ordered Sn$_{0.5}$Ge$_{0.5}$Si$_2$N$_4$ (Pm), point defect Ge$_{\mathrm{Si}}^{0}$ (site 3 of 4), 28-atom supercell, elemental reference states by GGA-PBEsol → E$_f$ 2.23 eV
Cs3NbO8 (I-42m) by r2SCAN+D3(BJ) → calculated max. energy gap near E$_F$ 3.378 eV, calculated HOMO-LUMO gap 3.378 eV
ordered MoS$_{1.5}$Se$_{0.5}$ (P3m1), point defect Mo$_{\mathrm{S}}^{0}$ (site 3 of 3), supercell size: 24 atoms by optB88-vdW → calculated HOMO-LUMO gap 0.000 eV
LiAgI2O6 (P3) by PBE+D3(BJ) → electron effective mass 1.09 m₀
InSc$_2$(10$\bar{1}$0) surface (P6$_3$/mmc), t$_{film}$ = 12.9 Å by MACE-MPA-0 (machine-learned potential) → E$_{surf}$ 1.25 J/m2
LiMnAs (P4/nmm), (100) surface, 5.7 Å film by GGA-PBEsol (remark: not the ground state; doubtful) → electronic DOS in a window of about ±0.2 eV centered on the Fermi energy 0.420 states/eV per atom, spin polarization around the Fermi energy 13.26 %
BeAuSb (Cmc2$_1$), point defect Be$_{\mathrm{Au}}^{0}$, supercell size: 24 atoms by MS2 → electronic DOS in a window of about ±0.4 eV centered on the Fermi energy 0.206 states/eV per atom
NbZr$_2$C$_2$N(10$\bar{1}$0) surface (P$\bar{3}$m1), t$_{film}$ = 11.2 Å by PET-OMAD-S (machine-learned potential) → E$_{surf}$ 3.53 J/m2
alpha-cadmium sulphate, (100) surface, 6.6 Å film by HSE → calculated band-gap energy 4.70 eV
In$_3$Sb$_3$Se$_2$STe$_6$, sheet by r2SCAN+D4 (remark: doubtful) → electron affinity (EA) 4.94 eV
Al$_4$Ti(001) surface (Immm), t$_{film}$ = 14.0 Å by LDA → electron work function 4.70 eV
KCdSb (P4/nmm), (100) surface, 9.6 Å film by GGA-PBEsol → E$_{surf}$ 0.37 J/m2
hcp Cu (P63/mmc), (0001) surface, 8.2 Å film by r²SCAN → electronic DOS in a window of about ±0.2 eV centered on the Fermi energy 0.347 states/eV per atom
NaAlGe (P4/nmm), (100) surface, 4.2 Å film by GGA-PBE (remark: doubtful: the gap is so narrow that the bands may be crossed or inverted) → calculated minimum vertical band gap 0.100 eV
AlCoAg(100) surface (I4mm), t$_{film}$ = 8.7 Å by RPBE (remark: doubtful: it includes the strain energy of another functional's geometry) → E$_{surf}$ 1.36 J/m2
GaSbP$_6$ (R3m) by PET-OMAD-S (machine-learned potential) (remark: without LO-TO splitting) → highest optical phonon frequency at Γ 390 cm-1